Computed values

Crystal & Case & Method & Remark & Result \\
\hline
polar orthorhombic (Pca21) ZrO2 with Gd on 3.12% of the cation sites, Ga on 3.12% of the cation sites and compensating vacancies on 1.56% of the O sites & stress-free, one quasi-random Zr30GdGaO63 cell, uniform polarization reversal with the polar and spacer layers swapping roles & DFT (PBEsol) & the same calculation in r2SCAN+rVV10 missed its lab check; real films switch at far lower fields & intrinsic coercive field from the path's steepest slope (forward) 6.6 MV/cm; intrinsic coercive field from the path's steepest slope (backward) 5.6 MV/cm \\
product complex of the gas-phase ligand exchange ScCp3 + AlH3 → ScHCp2 + AlH2Cp & singlet & PBE0-D3(BJ)//ωB97X-D3(BJ) & not checked against measurements & enthalpy at 298 K relative to the separated reactants -157.0 kJ/mol \\
C dangling bond (backed by three Si) with added SH near the interface of SiO2 on the polar faces of 4H-SiC & 0.9 Å into the 4H-SiC from interface 2, the C face, (000-1), of 4H-SiC against SiO2 & HSE06 hybrid DFT & one site in one model; the site was built around H, so may be tight; a lower structure may be missing; not checked against measurements & passivation reaction energy (negative if exothermic) exchanging atoms with orthorhombic S8 and H2 molecules (Fermi level at mid-gap of 4H-SiC) -0.33 eV; passivation reaction energy (negative if exothermic) from H2S, releasing 1/2 H2 (Fermi level at mid-gap of 4H-SiC) 0.10 eV \\
reaction C2H6* → C2H5* + H* on Si-terminated ZrSi2(021) (axes c < a < b) & - & rev-vdW-DF2 & this method missed its lab check; the barrier may be too low, as DFT didn't follow the whole path & activation barrier from the adsorbed reactant 1.20 eV; energy of the transition state relative to the gas-phase reactant 1.00 eV \\
adsorbed MoI$_4$ on Mo(321) & - & r²SCAN+rVV10//rev-vdW-DF2 & the same calculation in rev-vdW-DF2 missed its lab check; some starts fell apart, so it may be short-lived & adsorption energy (negative if bound) -7.20 eV; formation energy (against Mo(s), HI(g) and H2(g)) -8.56 eV \\
fourth transition state in the aqueous cleavage of the Si-Si bond of Si(NH2)3-SiH3 (a cluster model of silicon-rich nitride) by HF & 3 further explicit waters, etchant at 1 mol/L, associative path; at this point: Si-F forms & B3LYP-D4/C-PCM & - & Si-Si distance (bond to the leaving group) 2.360 Å; magnitude of the imaginary frequency 98 cm-1; Si-F distance (forming bond) 2.373 Å; angle between the forming bond and the bond to the leaving group 74 degrees \\
gaseous FeEt(CO) & name: carbonyl(ethyl)iron & ωB97M-V//ωB97X-D3(BJ) & not checked against measurements; a ground state's spin is unsure; spin-contaminated & adiabatic ionization energy (the cation is rearranged) 6.97 eV \\
breakup of the free negative ion InHCl$_2$⁻ into InCl$_2$⁻ and H fragments & - & ωB97M-V//ωB97X-D3(BJ) & not checked against measurements & dissociation energy at 0 K 1.29 eV \\
InGaZnO$_4$ in the amorphous state & O atom (neighbours Ga at 2.02 Å (which has 5 O), In at 2.06 Å (5 O), In at 2.12 Å (5 O), Zn at 2.40 Å (5 O); 2.55 Å from the defect) at an O vacancy holding two H (charge 0; as two H on metals; the missing O was bonded to 1 In, 1 Ga and 1 Zn; nearest metals Ga at 1.8 Å, Zn at 2.2 Å, In at 2.3 Å, Zn at 2.8 Å and Ga at 3.6 Å) & r2SCAN meta-GGA & not checked against measurements; a learned potential made the glass; includes a lasting rearrangement of the glass; with the core hole its sign may differ & initial-state O 1s binding-energy shift (relative to its element's mean in the defect-free film) -0.30 eV; initial-state O 1s binding-energy shift (relative to the same atom without the defect) -1.10 eV \\
Si-N bond breaking by HF$_2$⁻(aq) in SiCN modeled as a Si(CH$_2$SiH$_3$)(OH)$_2$-NHSiH$_3$ cluster & 3 further explicit waters, etchant at 1 mol/L, associative path & LC-ωPBE-D3(BJ)/SMD//B3LYP-D4 & this method missed its lab check; in ωB97M-V/SMD it lies below a neighboring minimum, so is no barrier from that side & Gibbs energy of the second transition state relative to the separated reactants (Si-N breaks, 25 °C) 7.4 kJ/mol \\
bare hexagonal La2O3(0001) & Cl atom (bonded to 3 La of the surface) of the adsorbed product of the step HfCl4 → HfCl3* + Cl*, coverage 0.83 per nm² & HSE06 ΔSCF on r²SCAN+rVV10 geometries & not checked against measurements; the product may have lower forms; a little less sure, as it converged slowly & core-level Cl 2p3/2 binding-energy shift (relative to Cl bonded to Hf in gaseous HfCl4) -3.68 eV \\
In2O3 (Ia-3) with F on 4.17% of the O sites (1.9×10²¹ cm⁻³) & periodic array of neutral dopants, at the undoped r2SCAN lattice, no spin-orbit coupling & TASK on r²SCAN geometries & not checked against measurements & Fermi level above the conduction band edge (undoped host with as many electrons in rigid bands) 1.593 eV; density of states at the Fermi level (undoped host with as many electrons in rigid bands) 2.4e+21 per eV per cm³ \\